Within r2SCAN meta-GGA, Sb substituting for Mo (3-fold site) in MoReS3Te (space group Pm) (1 in 4) is found to have a near-Fermi-level density of states (DOS, window half-width ≈ 0.4 eV) of 0.323 states/eV per atom. Within HSE06 hybrid DFT, a neutral arsenic-on-gallium antisite (As(Ga)) (site 2 of 2) in triclinic Al3Ga4As7 (space group #1) (pure-element reservoirs, 42-atom supercell) (remark: doubtful: it includes the strain energy of another functional's geometry) is found to have a formation energy E_f of 2.51 eV. A neutral vacant aluminum site (Va(Al)) (site 4 of 7) in tetragonal Al11Hf5 (space group #99) (32-atom cell, Hf-rich growth conditions) was studied in r2SCAN meta-GGA, where its formation energy E_f equals 1.27 eV. Mg2ZnO3 (space group P4/nmm) was studied in HSE06 hybrid DFT, where its mean atomic volume equals 9.5 Å³ per atom. Mg5In (space group C2) was studied in r2SCAN meta-GGA, where its lattice parameter a equals 3.241 Å, its unit-cell edge length b equals 16.32 Å and its cell parameter along the c axis equals 5.123 Å. Within r2SCAN+SOC, a neutral vacant boron site (Va(B)) in hexagonal Hf3B2Bi (space group #194) (supercell of 36 atoms) is found to have a near-Fermi-level density of states (DOS, window half-width ≈ 0.4 eV) of 0.338 states/eV per atom. Within DFT-LDA, rhombohedral NiSr2Ge (space group #160) is found to have a near-Fermi-level density of states (DOS, window half-width ≈ 0.4 eV) of 0.854 states/eV per atom. The (001) surface of Zr6NO2 (space group Pnnm) (4.9 Å film) was studied in r2SCAN meta-GGA, where its theoretical E_gap equals 0.00 eV.